DFT results

Calculations on W on In's site next to Zn on Ga's site in InGaZnO4 [P2/m] (Ga and Zn ordered in rows, charge 0, spin 1, on the In site with 6 O at a mean 2.19 Å, about Cs symmetry, nucleus: In with 6 O at 2.14 to 2.24 Å, 3.34 Å from the atom with the most spin, mean of 2 alike) with DFT-HSE06 (remark: sensitive to the k-mesh; the isotropic part lacks core polarization) yield a principal ¹¹⁵In hyperfine value (smallest in size) of 229 MHz, a principal ¹¹⁵In hyperfine value (middle in size) of 230 MHz and a principal ¹¹⁵In hyperfine value (largest in size) of 237 MHz.